According to r2SCAN-L, Pt substituting for Nb in 2H-NbSe2 (space group P63/mmc) (1 in 8) (remark: doubtful: the average over energy may be far from the value at the Fermi level itself, and can even change the other way) has a density of states within about 0.4 eV of the Fermi level of 0.513 states/eV per atom.